Computed values

Task: estimate the LAK on r2SCAN geometries result for a Ga atom (bonded to 4 O; 3.62 Å from the defect) at an O vacancy (charge 0; the missing O was bonded to 2 In, 1 Ga and 1 Zn; nearest metals Zn at 1.6 Å, Ga at 1.7 Å, In at 2.4 Å, In at 2.6 Å and In at 3.5 Å) in amorphous mixed oxide of indium, gallium and zinc in the atomic proportions 2:3:1 (remark: such values missed their lab check; a learned potential made the glass).
Answer: NQCC C_Q for Ga-71 -7.5 MHz

Task: estimate the DD-PBE0 on HSE06 geometries result for Al incorporated on the B sublattice next to C incorporated on the B sublattice in h-BN (at the measured lattice, charge 0, spin 1/2, about C1 symmetry, nucleus: B with 3 N at 1.42 to 1.48 Å, 2.49 Å from the atom with the most spin).
Answer: a_iso(¹¹B) 6.17 MHz, ¹¹B anisotropic hyperfine constant b (A∥ = a + 2b) 3.49 MHz, e²qQ/h for ¹¹B 3.36 MHz and ∫(ρ↑ − ρ↓) dV over the atom's Voronoi cell 0.056 electrons

Task: estimate the ωB97M-V/C-PCM//B3LYP-D4 result for H₂O₂-induced Zr–N bond breaking without O–O dissociation at an oxidized zirconium nitride surface in water (cluster model: ZrF₃-NHZr(OH)₃) (3 additional explicit water molecules, 1 M etchant, pathway in which the metal first binds the incoming group) (remark: this method missed its lab check; includes the metal's uptake of water; the metal may hold too few waters; forms with a further bridge, which can be much lower, were left out).
Answer: free energy of the product complex with respect to the isolated reactants at 25 °C -283.5 kJ mol⁻¹

Task: estimate the HISS result for C incorporated on the O sublattice in Hf1 O2 (Pca2₁) (at the O site with 3 Hf neighbors (average distance 2.10 Å), spin moment 0 μB in the 0 charge state and 1 μB in the -1 charge state, with the -1 charge state in a metastable structure) (remark: this method missed its lab check).
Answer: (-/0) charge transition level above the VBM 3.64 eV and (-/0) charge transition level below the CBM 3.33 eV

Task: estimate the r2SCAN + harmonic transition-state theory result for S interstitial migration in Si2 W1 (I4/mmm) (along [001], the slowest diffusion direction) (remark: not checked against measurements; most of the impurity would be trapped at vacancies, so a measured diffusivity would be lower).
Answer: log10 of the diffusion coefficient in m²/s at 100 °C -30.5, log10 of the diffusion coefficient in m²/s at 400 °C -19.2, log10 of the diffusion coefficient in m²/s at 800 °C -13.9, apparent activation energy of the diffusion coefficient at 400 °C 1.88 eV and log₁₀[D₀/(m² s⁻¹)] at 400 °C -5.1

Task: estimate the HSE06 on r2SCAN geometries result for a Zn atom (bonded to 4 O; 3.74 Å from the defect) at an O vacancy with one H 2.4 Å away (charge -1; as H on metal; the missing O was bonded to 1 Ga and 3 Zn; the metals nearest to the vacant site are Zn at 1.6 Å, Ga at 1.8 Å, Zn at 2.0 Å, Zn at 2.5 Å and Zn at 3.5 Å) in amorphous gallium-zinc oxide (1:2 Ga:Zn) (remark: such values missed their lab check; a learned potential made the glass; metals trap two of the electrons, and in HSE06 such forms are almost never as stable as charge +1).
Answer: ⁶⁷Zn NMR quadrupolar coupling parameter C_Q 24.8 MHz

Task: estimate the CCSD(T)//ωB97X-D3(BJ) result for gaseous Ni(CO)(PMe3) (name: carbonyl(trimethylphosphine)nickel) (remark: not checked against measurements; a large triples correction).
Answer: IE_v 6.78 eV and IE_ad 6.62 eV

Task: estimate the LAK on r2SCAN geometries result for a Ga atom (bonded to 4 O; 3.15 Å from the defect) at interstitial H (charge +1; as a hydroxyl; nearest metals Ga at 2.3 Å, Ga at 2.4 Å, Ga at 2.7 Å, Ga at 2.9 Å and Ga at 3.1 Å) in amorphous gallium-zinc oxide (5:1 Ga:Zn) (remark: such values missed their lab check; a learned potential made the glass).
Answer: NQCC C_Q for Ga-71 17.4 MHz

Task: estimate the ωB97M-V/SMD//B3LYP-D4 result for the aqueous oxidation of the Si-H bond of Si(SiH3)3-H (a cluster model of silicon) by HO2⁻ (1 further explicit water, etchant at 1 mol/L, multistep oxidation) (remark: this method missed its lab check; with so few waters the separated reactants lie too high, so the etchant seems too reactive).
Answer: electronic energy of the entrance-channel complex relative to the separated-reactant asymptote -26.5 kJ mol⁻¹, electronic energy of the first saddle point (Si–O bond formation) measured from the separated reactants -28.2 kJ mol⁻¹, electronic energy of the intermediate (IM, adduct) relative to the separated-reactant asymptote -41.4 kJ mol⁻¹ and electronic energy of the post-reaction complex with respect to the separated reactants -460.6 kJ mol⁻¹

Task: estimate the harmonic transition-state theory on r2SCAN+rVV10//rev-vdW-DF2 result for the reaction Rh(hfac)(CO)2* → Rh(CO)2* + hfac* on Rh(211) precovered with 5.6 NH per nm² (1.78 nm² cell, hfac: hexafluoroacetylacetonate) (remark: the same calculation in rev-vdW-DF2 missed its lab check on clean surfaces' barriers; a lower path may have been missed; the slab's lower magnetic state isn't used; may be too fast, as any rise to the separated fragments isn't counted; DFT didn't follow the whole path).
Answer: log10(kf/s⁻¹) at 200 °C 2.2, log10(kf/s⁻¹) at 300 °C 4.3, log10(kf/s⁻¹) at 400 °C 5.7 and decadic logarithm of the reactive sticking coefficient at 300 °C in the absence of blocking by the layer 0.0

Task: estimate the binary-encounter-Bethe (BEB) theory on G0W0 levels//ωB97X-D3(BJ) result for gaseous InCl2(NEt2) (name: dichloro(diethylamido)indium) (remark: not checked against measurements).
Answer: total electron-impact ionization cross section at 10 eV 0.194 Å², total electron-impact ionization cross section at 12 eV 0.727 Å², total electron-impact ionization cross section at 15 eV 3.52 Å², total electron-impact ionization cross section at 20 eV 9.11 Å², total electron-impact ionization cross section at 30 eV 17.0 Å² and total electron-impact ionization cross section at 50 eV 23.4 Å²

Q: What does r2SCAN-D4//rev-vdW-DF2 give for gaseous Mo2Cl10 in the saturated vapor over solid Mo2Cl10 (molecular solid crystallizing in P21/c, primitive cell containing 4 formula units) (remark: the same calculation in rev-vdW-DF2 missed its lab check on differences between like compounds; melting and decomposition are ignored; the crystal's vibrations may need more k-points; the crystal's electronic state is unsure)?
A: The gas-phase mole fraction at the 1 Torr saturation temperature is 0.00012.

Task: estimate the transition-state theory on rev-vdW-DF2//r2SCAN+rVV10 result for the reaction Al(CH3)3(g) + H* → Al(CH3)2* + CH4(g) (exchange with a surface group; the molecule's C atom bonds to the surface group's H atom, and the rest of the molecule stays on the surface) at a surface In atom on H-covered InN(0001) (H on three top atoms in four, 1.30 nm² cell) (remark: not checked against measurements; a carrier lies partly on the slab's underside; the barrier may be largely the molecule's release from another site).
Answer: common logarithm of the barrier-crossing frequency per free site, in s⁻¹, from the gas at 1 Torr and 400 °C -1.0, common logarithm of the barrier-crossing frequency per free site, in s⁻¹, from the gas at 1 Torr and 550 °C -0.9, common logarithm of the barrier-crossing frequency per free site, in s⁻¹, from the gas at 1 Torr and 700 °C -0.7, log10 of the rate constant in s⁻¹ from the adsorbed state at 400 °C 5.1, log10 of the rate constant in s⁻¹ from the adsorbed state at 550 °C 6.4 and log10 of the rate constant in s⁻¹ from the adsorbed state at 700 °C 7.3

Task: estimate the r2SCAN meta-GGA result for an O atom (bonded to 2 In and 1 Ga; 3.65 Å from the defect) at interstitial H (charge +1; as a hydroxyl; nearest metals Ga at 2.3 Å, Ga at 2.4 Å, Ga at 2.7 Å, Ga at 2.8 Å and In at 2.9 Å) in amorphous indium-gallium oxide (1:1 In:Ga) (remark: not checked against measurements; a learned potential made the glass; without the cell's charged background, about 0.2 eV higher per unit of positive charge; with the core hole its sign may differ).
Answer: ΔEB(O 1s, initial state) with respect to the pristine-film O average -0.07 eV and ΔEB(O 1s, initial state) with respect to the same site in the defect-free cell 0.21 eV

Task: estimate the r2SCAN meta-GGA result for an O atom (bonded to 2 Ga and 1 Zn; 2.51 Å from the defect) at an O vacancy holding one H (charge -1; as H on metal; the missing O was bonded to 1 Ga and 3 Zn; nearest metals Ga at 1.6 Å, Zn at 1.8 Å, Zn at 2.1 Å, Zn at 2.7 Å and Ga at 3.2 Å) in amorphous gallium-zinc oxide (1:5 Ga:Zn) (remark: such values missed their lab check; a learned potential made the glass; metals trap two of the electrons, and in HSE06 such forms are almost never as stable as charge +1).
Answer: ¹⁷O quadrupole coupling constant (C_Q) 5.01 MHz and electric field gradient asymmetry parameter 0.86

Q: What does r2SCAN meta-GGA give for a Zn atom (bonded to 3 O; to 4 O without the defect; 2.58 Å from the defect) at an O vacancy (charge 0; the missing O was bonded to 2 Ga and 1 Zn; nearest metals Ga at 1.5 Å, Ga at 1.7 Å, Zn at 2.6 Å, Zn at 3.2 Å and Ga at 3.6 Å) in amorphous Ga-Zn oxide (Ga:Zn = 2:1) (remark: not checked against measurements; a learned potential made the glass; with the core hole its sign may differ)?
A: The ΔEB(Zn 1s, initial state) with respect to the pristine-film Zn average is 0.92 eV and the ΔEB(Zn 1s, initial state) with respect to the same site in the defect-free cell is 0.78 eV.

Q: What does RPBE ΔSCF on r2SCAN+rVV10 geometries give for a Ti atom (in Cl3Ti; bonded to 3 Cl, and to 2 O of the surface) of the adsorbed product of the step TiCl4 → TiCl3* + Cl* on W(110)-(2×1)-O (θ = 1/2, 3-fold hollow sites) (coverage = 0.88/nm2) (remark: its lab check passed, but had no case like this; its calibration, in a metal, may not carry over; the product may have lower forms; less sure for a transition metal in a compound)?
A: The Ti 2p3/2 core-level binding energy (CLBE, Fermi-level reference, aligned to one measured peak) is 455.46 eV.

Task: estimate the LAK on r2SCAN geometries result for a Ga atom (bonded to 4 O; 3.98 Å from the defect) at an O vacancy holding one H (charge -1; as H on metal; the missing O was bonded to 1 In and 2 Ga; nearest metals Ga at 1.6 Å, In at 1.7 Å, Ga at 2.2 Å, Ga at 3.3 Å and In at 3.4 Å) in amorphous indium-gallium oxide (1:5 In:Ga) (remark: such values missed their lab check; a learned potential made the glass; metals trap two of the electrons, and in HSE06 such forms are almost never as stable as charge +1; includes a lasting rearrangement of the glass).
Answer: NQCC C_Q for Ga-71 -16.3 MHz

Task: estimate the r2SCAN+rVV10 on rev-vdW-DF2 geometries result for an ordered monolayer of the alkyne C12H5F17 (R-C≡CH → RCC* + ½ H2, R = 1H,1H,2H,2H-perfluorodecyl) on bare Ta(110) surface (remark: this kind of calculation missed its lab check).
Answer: grafting density σ with minimum energy per molecule (σ = 2.61, 3.26 or 3.72) 3.26 molecules/nm²

Q: What does rev-vdW-DF2 give for the reaction Ru(acac)2(CO)2* → Ru(acac)(CO)2* + acac* on Al-terminated RuAl(100) precovered with 14.9 Al per nm² (1.61 nm² cell, acac: acetylacetonate) (remark: the layer is metastable; DFT didn't follow the whole path)?
A: The breaking Ru-O bond distance at the TS is 2.12 Å, the magnitude of the imaginary frequency at the transition state in the rigid-slab approximation is 67 cm^-1, the Bader charge on the adsorbate in the transition state (net) is -2.00 e and the zero-point energy contribution to the forward activation barrier is -0.01 eV.

Q: What does HSE06 ΔSCF on r2SCAN+rVV10 geometries give for a surface Ge atom (bonded to 3 Si, and to Hf of the adsorbate; 0.3 Å below the adsorbate-free surface's top heavy atom) beside intact adsorbed Hf(NMe2)4 on bare Si0.5Ge0.5(100), with buckled dimers (p(2×2)) (coverage 0.82 per nm²) (remark: its lab check passed, but had no case like this; one random arrangement of the alloy; a 3p hole stands in for the 3d one; a bond of the surface opens)?
A: The Ge 3d5/2 binding energy (referenced to the vacuum level of the adsorbate-free surface, calibrated to one measured line) is 33.29 eV and the Ge 3d5/2 chemical shift referenced to the substrate's own Ge 3d5/2 line is -0.65 eV.

Q: What does r2SCAN meta-GGA give for a Zn atom (bonded to 4 O; 3.41 Å from the defect) at an O vacancy holding two H (charge 0; as two H on metals; the missing O was bonded to 1 In and 3 Zn; nearest metals Zn at 1.9 Å, Zn at 2.0 Å, In at 2.1 Å, Zn at 2.7 Å and Zn at 2.9 Å) in amorphous In-Zn oxide (In:Zn = 1:2) (remark: not checked against measurements; a learned potential made the glass; with the core hole its sign may differ)?
A: The ΔEB(Zn 1s, initial state) with respect to the pristine-film Zn average is -0.33 eV and the ΔEB(Zn 1s, initial state) with respect to the same site in the defect-free cell is -0.16 eV.

Task: estimate the TASK on r2SCAN geometries result for MgZnO₂:Cl (space group Pmc2₁) with Cl substituting 3.12% of O, [Cl_O] = 1.3×10²¹ cm⁻³ (ordered alloy, periodic array of neutral dopants, site beside 2 Mg and 2 Zn, at the undoped r2SCAN lattice, site symmetry m, no spin-orbit coupling) (remark: not checked against measurements; another form is close in energy, and other methods may prefer it).
Answer: εF − εc for the undoped host with a jellium background at matched electron concentration 1.032 eV

Task: estimate the r2SCAN+rVV10 result for the etch step (*Ge)2GeBr2 + HF(g) → (*Ge)GeBr2F + *GeH (HF breaking the Ge-Ge back bond; once the site has reacted with 1 Br2) on Ge(111) whose top-layer Ge atoms each carry one Br (1.25 nm² supercell) (remark: not checked against measurements; an adsorbed atom starts beneath the surface; includes the strain of a crowded layer; its electronic state is in doubt; other bonds change too; the path was followed in a higher electronic state).
Answer: reaction energy ΔEr from the isolated reactants to the product -1.36 eV

Q: What does HSE06 on r2SCAN geometries give for an In atom (bonded to 6 O; 2.50 Å from the defect) at interstitial H (charge -1; as a hydroxyl; nearest metals In at 2.5 Å, In at 2.5 Å, In at 2.7 Å, Zn at 2.8 Å and In at 2.9 Å) in amorphous In-Zn oxide (In:Zn = 1:1) (remark: such values missed their lab check, which had only other elements; a learned potential made the glass; it may ionize in a larger cell; metals trap two of the electrons, and in HSE06 such forms are almost never as stable as charge +1)?
A: The ¹¹⁵In nuclear quadrupole coupling constant (C_Q) is 144 MHz.

Task: estimate the DFT (PBEsol) result for α-In₂Se₃-type monolayer AlGaSe₃ (Se-Al-Se-Ga-Se, bottom to top) (polar form = the one with the fourfold metal at the bottom, this one polar too but AbBaC-stacked, on a lattice relaxed for itself) (remark: not checked against measurements).
Answer: energy relative to the polar form -2.92 meV per 5-atom cell

Q: What does HSE06 on r2SCAN geometries give for AlSb (F-43m) with 6.25% of the Al atoms replaced by Si (1.1×10²¹ cm⁻³) (regular array of uncharged dopant atoms, r2SCAN+rVV10-optimized cell of the undoped host, spin-orbit effects omitted) (remark: not checked against measurements; unreliable, as the coarse k-mesh may polarize the carriers falsely; its carriers are neither clearly free nor bound)?
A: The spin splitting at the top of the valence band (E_minority − E_majority) is 0.004 eV.

Q: What does DD-r2SCAN give for a C vacancy defect in zincblende SiC (total magnetic moment 0 μB for q = +2 and 1 μB for q = +1)?
A: The mass-weighted displacement ΔQ between charge states +2 and +1 is 1.62 amu^½ Å and the maximum atomic displacement between charge states +2 and +1 is 0.13 Å.

Q: What does r2SCAN+rVV10 give for the ligand transfer F* + GaCl3 → Cl* + GaFCl2, which hands Cl to a top Al atom (originally bonded to 4 F and 2 O) on non-crystalline AlOF (1.39 nm² supercell) (remark: one site of one small amorphous model; the starting site has a lower form)?
A: The ΔZPE_ads (before reaction) is 0.03 eV and the zero-point vibrational energy correction to the overall reaction energy, separated reactants to separated products is -0.01 eV.

Q: What does r2SCAN+rVV10 give for the reaction O-H* + Zr(NMe2)4 → O-Zr(NMe2)3* + HNMe2 (first ligand exchange) on a-SiO₂ slab with a surface OH concentration of 4.1 per nm² (cell area 1.45 nm²) (remark: one patch of a glass that a learned potential made; other bonds change too; the saddle covers only a later part of the step; charges from the smooth valence density)?
A: The AIM charge of the reacting O atom in the transition structure is -1.55 e, the AIM charge of the reacting H atom in the transition structure is 0.46 e, the AIM charge of the reacting Zr atom in the transition structure is 2.41 e and the AIM charge of the reacting N atom in the transition structure is -1.21 e.

Task: estimate the rev-vdW-DF2 result for one adsorbed Co atom on the bare (110) surface of InP (remark: the same calculation in r2SCAN+rVV10 missed its lab check on metal adatoms; a lower site was missed; the adatom is metastable, as it's lower once it enters or rearranges the surface; it lies within the top layers, so is no ordinary adatom).
Answer: adatom adsorption energy E_ads (gas-phase atom as zero, negative if bound) -3.102 eV

Q: What does rev-vdW-DF2 give for adsorbed Co(CO)₃(NO) on CoSi(100) (mixed Co/Si termination, CO precoverage 3.4 nm⁻²) (supercell area of 1.17 nm²) (remark: this method missed its lab check on clean surfaces; an adsorbed state may be short-lived; it may split as it lands)?
A: The binding energy to the surface (negative if bound) is -2.00 eV.